Task: estimate the r2SCAN meta-GGA result for Ca2BiH2 (I4/mmm).
Answer: net moment 0.0 μB per atom

Task: estimate the r²SCAN+rVV10 result for LuTaC (R3m).
Answer: net moment 0.0 μB per atom

Q: What does r²SCAN+rVV10 give for K2S2O3 (Pnma)?
A: The net moment is 0.0 μB per atom.

Q: What does r2SCAN meta-GGA give for Y3Ru3SiAs2 (P-62m)?
A: The net moment is 0.0 μB per atom.

Task: estimate the HSE06 hybrid DFT result for KLiO (P4/nmm).
Answer: net moment 0.0 μB per atom

Task: estimate the r2SCAN meta-GGA result for Nb6CdSb (Pm-3).
Answer: net moment 0.0 μB per atom

Task: estimate the r2SCAN meta-GGA result for Li8Ca3ZnF16 (P4/nmm).
Answer: net moment 0.0 μB per atom

Task: estimate the r2SCAN meta-GGA result for cubic perovskite RbPaO3.
Answer: net moment 0.0 μB per atom

Task: estimate the r²SCAN+rVV10 result for K2SrBe2F8 (R-3m).
Answer: net moment 0.0 μB per atom

Task: estimate the r2SCAN meta-GGA result for RbK3Nb3SbO12 (Cm).
Answer: net moment 0.0 μB per atom

Task: estimate the r2SCAN meta-GGA result for LaAlNb2O8 (P-3m1).
Answer: net moment 0.0 μB per atom

Q: What does r2SCAN meta-GGA give for K2MgV4O12 (P2_13)?
A: The net moment is 0.0 μB per atom.

Task: estimate the HSE06 hybrid DFT result for Al2TeO6 (P-31m).
Answer: net moment 0.0 μB per atom

Task: estimate the r2SCAN meta-GGA result for CuBe2GaS4 (I-42m).
Answer: net moment 0.0 μB per atom

Task: estimate the r2SCAN meta-GGA result for SrPd2Ga2 (I4/mmm).
Answer: net moment 0.0 μB per atom

Task: estimate the HSE06 hybrid DFT result for HgTh2N2Se2 (P4_2/nmc).
Answer: net moment 0.0 μB per atom